Computed values

r2SCAN+rVV10 run on BeGaAsTe (space group R3m), (01-18) surface finished: surface energy = 0.74 J/m2
DD-r2SCANH with spin-orbit coupling run on Lu8O11 (space group Cc) finished: excess of the least direct gap over the band gap by DD-r2SCANH = 0.03 eV
r²SCAN run on PrScS3 (space group Pnma), (121)-oriented surface finished: surface energy = 0.74 J/m2
HSE run on AgPH2 (space group I422) finished: calculated band gap = 2.24 eV
HSE run on Tl3AsS3 (space group R3m) finished: calculated least direct gap = 1.50 eV, calculated band gap with spin-orbit coupling = 1.44 eV
PBE0 run on CsK5B12O20Br2 (space group Pm) finished: net moment = 0.00 μB/atom
r²SCAN run on Rh2PtGe3 (space group Pnma), (011)-oriented surface, slab: large finished: adsorption energy of H by r2SCAN = -0.34 eV
r²SCAN run on Ta3Au2C2 (space group R-3m) finished: energy of formation = -0.49 eV/atom
spin-polarised G₀W₀@HSE06 run on Mg3MnO4 (space group Cmmm), start: HSE06 finished: margin from the conduction edge up to the lowest empty d level by G0W0 from HSE06 = 2.01 eV
r²SCAN run on Mn2Ru3Si (space group Immm), (011)-oriented surface finished: surface energy = 2.89 J/m2
r2SCANh run on Tb4As2Se3 (space group Cm) finished: density = 6.91 g/cm³, energy above competing phases = 17 meV/atom
r²SCAN run on Ti5AlGeSi8 (space group Amm2), (001)-oriented surface (remark: on the Si side of (001), next to Si and Ti) finished: barrier to splitting adsorbed N2 in r2SCAN = 1.62 eV, barrier to splitting gaseous N2 in r2SCAN = 1.21 eV, energy of N2's fragments side by side in r2SCAN = -2.42 eV, transition-state energy for splitting N2 in r2SCAN = 1.160 eV
r²SCAN run on Ti2Ni7 (space group C2/m) finished: density = 8.23 g/cm³, energy above competing phases = 86 meV/atom, cohesive energy = 4.99 eV/atom, states at Fermi level = 0.81 per eV per atom
r²SCAN run on Cu2Ta4O11 (space group P21/c) finished: calculated band gap = 1.58 eV
r²SCAN run on MnRhB2 (space group P21/c) finished: calculated band gap = 0.00 eV
r²SCAN run on CeTi7O16 (space group Cm) (remark: without LO-TO splitting) finished: top optical phonon = 969 cm-1
r2SCAN+rVV10 run on Na2LiCuMg2Te4 (space group C2/m) finished: bulk modulus = 31 GPa
r²SCAN run on WB6O12 (space group R-3) finished: density = 2.73 g/cm³, energy above competing phases = 73 meV/atom, cohesive energy = 6.59 eV/atom
r²SCAN run on Li6Hf2TiN6 (space group P31m) finished: net moment = 0.00 μB/atom
r2SCAN+rVV10 run on NdOI (space group P4/nmm) finished: bulk modulus = 35 GPa
r2SCAN+rVV10 run on RbNbSeS (space group P63mc) finished: density = 5.39 g/cm³, energy above competing phases = 88 meV/atom, cohesive energy = 4.60 eV/atom
evGW0 run on Al2Si2B2O5N2(PO4)(OH) (space group P1) finished: calculated band gap = 6.34 eV
r²SCAN run on Ta8CuAu3 (space group P4/mmm) finished: net moment = 0.00 μB/atom
r²SCAN run on YHgInS4 (space group Imma) finished: bulk modulus = 68 GPa